Computed values

DFT-PBEsol gives PtAu2Zn (P4mm) an elastic constant C13 of 167.1 GPa, an elastic constant C33 of 197.1 GPa, an elastic constant C44 of 51.91 GPa, a Drude plasma energy (mean over directions) of 7.192 eV, a Drude plasma energy (in the basal plane) of 6.939 eV and a Drude plasma energy (along c) of 7.672 eV.

DFT-PBEsol gives Al3PAs2 (I-4m2, No. 119) an elastic constant C13 of 58.27 GPa, an elastic constant C33 of 113.4 GPa, an elastic constant C44 of 53.68 GPa, a Poisson's ratio (Hill average) of 0.272, a Vickers hardness (empirical estimate) of 6.259 GPa and a longitudinal speed of sound in a polycrystal of 6.348 km/s.

HISS gives ScRhPt2 (P4/mmm, No. 123) an elastic constant C13 of 164.8 GPa, an elastic constant C33 of 348.5 GPa, an elastic constant C44 of 144.9 GPa, a Poisson's ratio (Hill average) of 0.274, a longitudinal speed of sound in a polycrystal of 5.137 km/s and a transverse speed of sound in a polycrystal of 2.868 km/s.

DFT-HSE06 gives LaPd2Ga (R-3m, No. 166) an elastic constant C13 of 60.99 GPa, an elastic constant C33 of 113.2 GPa, an elastic constant C44 of 23.57 GPa, a Poisson's ratio (Hill average) of 0.346, a longitudinal speed of sound in a polycrystal of 3.908 km/s and a transverse speed of sound in a polycrystal of 1.896 km/s.

DFT-PBEsol predicts that CsKZn2P2 (P-3m1, No. 164) has an elastic constant C13 of 10.48 GPa, an elastic constant C33 of 56.58 GPa, an elastic constant C44 of 17.24 GPa, a Poisson's ratio (Hill average) of 0.218, a longitudinal speed of sound in a polycrystal of 4.397 km/s and a transverse speed of sound in a polycrystal of 2.639 km/s.

DFT-PBEsol gives Ti2NiAu (P4mm, No. 99) an elastic constant C13 of 136.3 GPa, an elastic constant C33 of 220.9 GPa, an elastic constant C44 of 94.63 GPa, a Drude plasma energy (mean over directions) of 3.735 eV, a Drude plasma energy (in the basal plane) of 4.007 eV and a Drude plasma energy (along c) of 3.121 eV.

DFT-PBEsol predicts that CaHfN2 (I-42d) has an elastic constant C13 of 99.34 GPa, an elastic constant C33 of 77.63 GPa, an elastic constant C44 of 62.76 GPa, a Poisson's ratio (Hill average) of 0.355, a longitudinal speed of sound in a polycrystal of 4.339 km/s and a transverse speed of sound in a polycrystal of 2.058 km/s.

DFT-PBEsol gives TiSi3C4 (P-4m2) an elastic constant C13 of 138.3 GPa, an elastic constant C33 of 342.9 GPa, an elastic constant C44 of 74.86 GPa, a Poisson's ratio (Hill average) of 0.299, a longitudinal speed of sound in a polycrystal of 9.854 km/s and a transverse speed of sound in a polycrystal of 5.272 km/s.

N12 gives B3PAsSb (P3m1, No. 156) an elastic constant C13 of 40.34 GPa, an elastic constant C33 of 335.7 GPa, an elastic constant C44 of 108.1 GPa, a Poisson's ratio (Hill average) of 0.155, a Vickers hardness (empirical estimate) of 17.99 GPa and a longitudinal speed of sound in a polycrystal of 7.555 km/s.

vdW-DF2 predicts that Cs2PbH4 (I4/mmm, No. 139) has an elastic constant C13 of 7.40 GPa, an elastic constant C33 of 31.18 GPa, an elastic constant C44 of 6.56 GPa, a Poisson's ratio (Hill average) of 0.258, a longitudinal speed of sound in a polycrystal of 2.607 km/s and a transverse speed of sound in a polycrystal of 1.490 km/s.

DFT-HSE06 predicts that BaPdAgGa (R3m, No. 160) has an elastic constant C13 of 26.55 GPa, an elastic constant C33 of 67.23 GPa, an elastic constant C44 of 12.07 GPa, a Poisson's ratio (Hill average) of 0.337, a longitudinal speed of sound in a polycrystal of 3.238 km/s and a transverse speed of sound in a polycrystal of 1.606 km/s.

DFT-PBEsol gives Ba2MgTe2Cl2 (I4/mmm) an elastic constant C13 of 21.65 GPa, an elastic constant C33 of 56.68 GPa, an elastic constant C44 of 6.22 GPa and a longitudinal speed of sound in a polycrystal of 3.276 km/s.